Within r2SCAN meta-GGA, Sb replacing Si at the (111) twin boundary in NiSi with the MnP structure (lowest-energy site, one solute atom per 1.14 nm²) is found to have a shortest Sb-Ni distance from the solute of 2.43 Å, a shortest Sb-Si distance from the solute of 2.79 Å, a Bader charge of the Sb solute of 0.30 e and a Voronoi volume of the Sb solute of 14.6 Å³. Sb substituting for Si at the Σ5 (310)[001] symmetric tilt grain boundary in fluorite NiSi2 (lowest-energy site, one solute atom per 0.92 nm²) was studied in r2SCAN meta-GGA, where its shortest Sb-Ni distance from the solute equals 2.50 Å, its shortest Sb-Si distance from the solute equals 2.73 Å, its Bader charge of the Sb solute equals 0.29 e and its Voronoi volume of the Sb solute equals 18.2 Å³.